According to DFT (r2SCAN), Hf3Rh4Cu [Pmmm] has an interband ε2 (3 eV) of 18 and an interband ε2 (5 eV) of 13.
At the DFT (r2SCAN) level, Mg5Zn24 [I-43m, #217] shows an interband ε2 (3 eV) of 10 and an interband ε2 (5 eV) of 1.9.
According to DFT (r2SCAN), Nb5H4 [I4/m, #87] has an interband ε2 (3 eV) of 17 and an interband ε2 (5 eV) of 10.
According to DFT (r2SCAN), ScGaAl [Pnma] has an interband ε2 (0.5 eV) of 42, an interband ε2 (0.75 eV) of 41, an interband ε2 (1 eV) of 34, an interband ε2 (1.25 eV) of 29, an interband ε2 (1.5 eV) of 24 and an interband ε2 (2 eV) of 21.
At the DFT (r2SCAN) level, Mg5Bi [Pmmn, #59] shows an interband ε2 (3 eV) of 8.6 and an interband ε2 (5 eV) of 1.8.
According to DFT (r2SCAN), MoCoRu2 [P4/mmm] has an interband ε2 (0.5 eV) of 105, an interband ε2 (0.75 eV) of 87, an interband ε2 (1 eV) of 86, an interband ε2 (1.25 eV) of 73, an interband ε2 (1.5 eV) of 64 and an interband ε2 (2 eV) of 50.
At the DFT (r2SCAN) level, fcc protactinium shows an interband ε2 (0.5 eV) of 53, an interband ε2 (0.75 eV) of 52, an interband ε2 (1 eV) of 47, an interband ε2 (1.25 eV) of 55, an interband ε2 (1.5 eV) of 52 and an interband ε2 (2 eV) of 37.
At the DFT (r2SCAN) level, MgPd7Sb2As2 [I4/mmm, #139] shows an interband ε2 (0.5 eV) of 67, an interband ε2 (0.75 eV) of 63, an interband ε2 (1 eV) of 44, an interband ε2 (1.25 eV) of 45, an interband ε2 (1.5 eV) of 30 and an interband ε2 (2 eV) of 19.
According to DFT (r2SCAN), Ba2Pd4Sn3Ge [P-4m2, #115] has an interband ε2 (0.5 eV) of 53, an interband ε2 (0.75 eV) of 62, an interband ε2 (1 eV) of 36, an interband ε2 (1.25 eV) of 25, an interband ε2 (1.5 eV) of 19 and an interband ε2 (2 eV) of 9.6.
At the DFT (r2SCAN) level, Fe4Pt5Zn [P4/mmm, #123] shows an interband ε2 (0.5 eV) of 17, an interband ε2 (0.75 eV) of 16, an interband ε2 (1 eV) of 20, an interband ε2 (1.25 eV) of 20, an interband ε2 (1.5 eV) of 22 and an interband ε2 (2 eV) of 26.
According to DFT (r2SCAN), Ca3Cu6Ga5 [Immm, #71] has an interband ε2 (0.5 eV) of 107, an interband ε2 (0.75 eV) of 64, an interband ε2 (1 eV) of 44, an interband ε2 (1.25 eV) of 31, an interband ε2 (1.5 eV) of 20 and an interband ε2 (2 eV) of 14.
At the DFT (r2SCAN) level, La8Au2Si [C2/m, #12] shows an interband ε2 (0.5 eV) of 79, an interband ε2 (0.75 eV) of 63, an interband ε2 (1 eV) of 48, an interband ε2 (1.25 eV) of 41, an interband ε2 (1.5 eV) of 34 and an interband ε2 (2 eV) of 22.